Calculated properties

Calculations on the aqueous cleavage of the Si-Sb bond of SiH2(OH)-SbH2 (a cluster model of antimony-doped silicon) by acid hydrolysis with H3O⁺ (3 further explicit waters, etchant at 1 mol/L, associative path) with LC-ωPBE-D3(BJ)/SMD//B3LYP-D4 (remark: this method missed its lab check; probably too high, as the hydronium must stay beside the bond) yield a G_rel of the reactant complex (RC) at 25 °C, with the infinitely separated reactants set to zero of 31.8 kJ mol⁻¹, a Gibbs free energy of TS1 relative to the separated reactants (2 H transfers) at 25 °C of 99.3 kJ mol⁻¹, a G(INT1) − G(separated reactants) at 25 °C with the bond intact of 73.0 kJ mol⁻¹, a ΔG(separated reactants → adduct Int2) at 25 °C of 82.1 kJ mol⁻¹, a ΔG(TS3, Si–Sb cleavage + H transfer) vs. separated reactants at 25 °C of 90.4 kJ mol⁻¹ and a relative Gibbs energy of the post-reaction complex (25 °C, separated reactants as zero) of -31.6 kJ mol⁻¹. Calculations on cyclo[C(CHCH3)CHCHCHCH] adsorbed on Ir (111) pre-dosed with 3.9 N per nm² (A = 1.03 nm²) with RPBE//rev-vdW-DF2 (remark: the same calculation in rev-vdW-DF2 missed its lab check on clean surfaces) yield an E_ads (negative if bound) of -1.02 eV and an E_ads − E_ads(clean surface), positive if weaker of 0.65 eV. Calculations on the reaction O-AlMeCl* + H2O → O-AlCl(OH)* + CH4 (co-reactant's ligand exchange; following O-H* + AlMe2Cl → O-AlMeCl* + CH4; the grafted Al is bonded to one O and one OH of the surface) on hydroxylated hexagonal La2O3(0001), with 10.0 OH per nm² (1.20 nm² cell) with r²SCAN+rVV10 (remark: the saddle covers only a later part of the step) yield a R(Al-O) in the transition-state geometry, new bond of 1.75 Å, a R(H-O) in the transition-state geometry, new bond of 0.96 Å, a R(H-C) in the transition-state geometry, new bond of 1.31 Å, a TS bond length of the shorter of the two O–H bonds that are cleaved of 1.35 Å, a transition-state interatomic distance of the O–H bond broken in the reaction, larger of two values of 3.25 Å and a R(Al-C) in the transition-state geometry, bond broken of 2.14 Å. With TASK on r²SCAN+rVV10 geometries, we obtain for Cd-doped γ-InSe (space group R3m), 3.12% Cd on the In sublattice, 5.3×10²⁰ cm⁻³ (bulk layered, fixed cell of the undoped crystal (r2SCAN+rVV10), periodic neutral dopants, lower-half site (along z) with 3 Se and 1 In nearest neighbors, 3m site, SOC excluded) (remark: the same calculation in HSE06 missed its lab check; another form is close in energy, and other methods may prefer it) an absorption-edge blueshift of 0.559 eV, a hole Drude effective mass of 0.592 m_e and a plasma energy Ep without background dielectric screening of 1.11 eV. Calculations on the surface reaction RhCl3* → RhCl2* + Cl* over MnP-structured RhSi(011), Si-terminated, axes b < a < c, with a preadsorbed H density of 15.2 per nm² (A = 1.58 nm²) with harmonic transition-state theory on optB88-vdW//rev-vdW-DF2 (remark: the same calculation in rev-vdW-DF2 missed its lab check on clean surfaces' barriers; an adsorbed state may be short-lived; the saddle has no imaginary mode on a rigid slab; may be too fast, as any rise to the separated fragments isn't counted) yield a log10 of the forward rate coefficient in s⁻¹ at 200 °C of 4.2, a log10 of the forward rate coefficient in s⁻¹ at 300 °C of 5.6 and a log10 of the forward rate coefficient in s⁻¹ at 400 °C of 6.6. Calculations on a Zn atom (bonded to 4 O; 3.56 Å from the defect) at an O vacancy holding one H (charge +1; as H on metal; the missing O was bonded to 4 In; nearest metals In at 2.0 Å, In at 2.4 Å, In at 2.4 Å, In at 2.9 Å and In at 3.4 Å) in a-InZnO (In:Zn = 5:1) with r2SCAN (remark: such values missed their lab check; a learned potential made the glass) yield a ⁶⁷Zn quadrupolar coupling constant C_Q of 11.8 MHz and a η (EFG) of 0.48. Calculations on the gas-phase ligand-exchange reaction AlH(CH3)Cl + SiH4 → AlH2Cl + SiH3CH3 with transition-state theory with Eckart tunneling on PW6B95-D3(BJ)//ωB97X-D3(BJ) (remark: not checked against measurements) yield a log10 of the high-pressure-limit rate constant (cm³ molecule⁻¹ s⁻¹) at 100 °C of -27.4, a log10 of the high-pressure-limit rate constant (cm³ molecule⁻¹ s⁻¹) at 200 °C of -24.6, a log10 of the high-pressure-limit rate constant (cm³ molecule⁻¹ s⁻¹) at 300 °C of -22.7 and a log10 of the high-pressure-limit rate constant (cm³ molecule⁻¹ s⁻¹) at 400 °C of -21.3. With RPBE//rev-vdW-DF2, we obtain for RhCl(CO)2* → RhCl(CO)* + CO* on Rh(111) precovered with 11.9 Al atoms/nm² (A = 1.01 nm²) (remark: the search may have missed a lower arrangement of the layer) a saddle-point energy with respect to the gaseous reactant of -2.30 eV and a transition-state energy relative to that on the clean surface, both referenced to the gas phase of -0.64 eV. With PW6B95-D3(BJ)//ωB97X-D3(BJ), we obtain for the gas-phase abstraction RhF6 + SiCl3 → RhF5 + SiCl3F (remark: the same calculation in ωB97M-V missed its lab check on transition metals' reaction enthalpies) an enthalpy change from reactants to products at 298 K of -460.2 kJ mol⁻¹. With PBEsol, we obtain for the band of the C-O stretch of CO bonded to Mo (the lower in wavenumber of 2 such; 4 modes per cell) at the reacting site after the step Mo(CO)6 → Mo(CO)5* + CO* on pristine Cu(111) slab (simulation cell of 0.9 nm²) (remark: not checked against measurements; the product may have lower forms) an IR intensity per cell with the field normal to the surface of 3.8 km/mol. Calculations on layered hexagonal phase of GaN containing beryllium at 4.17% and tin at 4.17% of the cation sites, constrained to stay flat (stress-free, Ga44Be2Sn2N48 SQS supercell, one configuration) with HSE06 on r²SCAN+rVV10 geometries (remark: not checked against measurements) yield a relative energy (wurtzite phase = 0) of 464.2 meV per formula unit. Calculations on the reaction Si-O + H2 → Si-H + H-O of one molecule with one Si-O bond in glassy Hf2Si2O5N2 (one low-TS site: 1.61 Å Si–O bond, target Si with 3 O and 1 N nearest neighbours, departing O with 1 Si and 1 Hf nearest neighbours at an angle of 97° to the bond) with PBE0-D3(BJ) on r²SCAN+rVV10 geometries (remark: a learned potential made the glass; the attacked bond doesn't fully break; a higher saddle may lie on the way) yield a theoretical Eg(Γ) at the transition state of 4.84 eV. Calculations on the reaction N-SiH2(NEt2)* + NH2 → N-SiH2(NH2)* + NEt2 (ligand's substitution by a radical; following N-H* + SiH2(NEt2)2 → N-SiH2(NEt2)* + HNEt2; the grafted Si is bonded to one NH of the surface) on beta-Si3N4 (0001) surface, 6.0 NH2/nm² + 6.0 NH/nm² (surface supercell of 1.50 nm²) with HSE06-D3(BJ)//r²SCAN+rVV10 (remark: not checked against measurements) yield an E_rxn (separated products vs. separated reactants) of -0.52 eV, a product-complex energy relative to the separated reactants (products adsorbed, not yet desorbed) of -0.81 eV and an E_des of the gaseous product of 0.29 eV. With r²SCAN+rVV10, we obtain for polar orthorhombic (Pca21) Hf0.5Zr0.5O2 with Ce on 12.5% of the cation sites (clamped to the polar phase's (111) plane at +2% biaxial strain, in its own lowest orientation, one quasi-random Hf14Zr14Ce4O64 cell) a CN_eff(Ce) of 6.7, a mean Ce bond length of 2.282 Å, a CN_eff(Hf) of 6.7, a mean Hf bond length of 2.147 Å, a CN_eff(Zr) of 6.6 and a mean Zr bond length of 2.156 Å. With HSE06, we obtain for a pair made of N replacing O and Y replacing Hf (N_O–Y_Hf) in polar orthorhombic HfO2 (Pca21) (lowest formation energy configuration for each q) (remark: not checked against measurements) a change in defect formation energy at -1.5% volumetric strain under hydrostatic deformation, charge state +2, Fermi level at the VBM of 245 meV, a change in defect formation energy at +1.5% volumetric strain under hydrostatic deformation, charge state +2, Fermi level at the VBM of -250 meV, a formation enthalpy change of the defect in charge state +2 with -2% equibiaxial strain in the (001) plane, Fermi energy at the valence-band edge of 537 meV, a formation enthalpy change of the defect in charge state +2 with +2% equibiaxial strain in the (001) plane, Fermi energy at the valence-band edge of -537 meV, a strain-induced shift in formation energy for charge state q = +2 with EF at the valence band maximum, uniaxial stress along [100], ε = -1% of 52 meV and a strain-induced shift in formation energy for charge state q = +2 with EF at the valence band maximum, uniaxial stress along [100], ε = +1% of -56 meV. Calculations on the elementary step ZrBr4(ads) + H(ads) → ZrBr3(ads) + HBr(ads) on Si-terminated ZrSi2(021) with axes c < a < b with RPBE//rev-vdW-DF2 (remark: the path's real top is probably higher; only an estimate, as no saddle converged) yield an Ea relative to separately adsorbed reactants of 1.75 eV.